Calculated properties

Ir(111) (clean), band of the antisymmetric deformation of CH3 bonded to Pt (mixed with the antisymmetric deformation of CH3 bonded to C; antisymmetric deformation of CH3 bonded to Ir; 5 modes per cell) at the reacting site after the step Pt(MeCp)Me3 → Pt(MeCp)Me2* + Me*, 1.0 nm² cell / r2SCAN+rVV10 (remark: such values missed their lab check in r2SCAN+rVV10; other bonds also changed, which the equation doesn't show; the product may have lower forms) / lowest harmonic frequency in the band 1419 cm-1 / ω_harm (highest mode of the band) 1450 cm-1
α-cristobalite SiO2(101) with 4.9 single silanols per nm², band of the O-H stretch of weakly hydrogen-bonded OH bonded to Si (3 modes per cell) at the reacting site before the step O-HfBr3* + H2O → O-HfBr2(OH)* + HBr (earlier: HfBr4 binds at O-H and loses Br as HBr), 1.6 nm² cell / r2SCAN+rVV10 (remark: such values missed their lab check in r2SCAN+rVV10) / lowest harmonic frequency in the band 3755 cm-1 / ω_harm (highest mode of the band) 3779 cm-1 / vibrational wavenumber (harmonic, probing field normal to the surface) 3757 cm-1 / infrared absorption wavenumber (harmonic approx., in-plane field) 3764 cm-1
adsorbate-free GaAs(110), band of the antisymmetric deformation of CH3 bonded to N (3 modes per cell) at the reacting site after the step SiMe3(NMe2) → SiMe3* + NMe2*, 1.4 nm² cell / r2SCAN+rVV10 (remark: the product may have lower forms) / lowest harmonic frequency in the band 1462 cm-1 / ω_harm (highest mode of the band) 1503 cm-1
zinc-blende ZnS(110) with 1 ML of H₂S (one per surface Zn), one-third dissociated into SH and H, band of the antisymmetric C-H stretch of CH3 bonded to Si (6 modes per cell) at the reacting site after the step S-H* + SiMe3(NMe2) → S-SiMe3* + HNMe2, 1.2 nm² cell / r2SCAN+rVV10 (remark: the product may have lower forms) / lowest harmonic frequency in the band 3094 cm-1 / ω_harm (highest mode of the band) 3114 cm-1